silicon in place of carbon close to where SiO₂ meets the polar surfaces of the 4H polytype of SiC, 3.0 Å into the 4H-SiC from interface 2, the C face, (000-1), of 4H-SiC against SiO2, at a site bonded to 4 Si | HSE06 hybrid DFT (remark: one site in one model; this method missed its lab check) | isotropic C-13 hyperfine coupling of the atom with the most spin (charge state -1): 61.1 MHz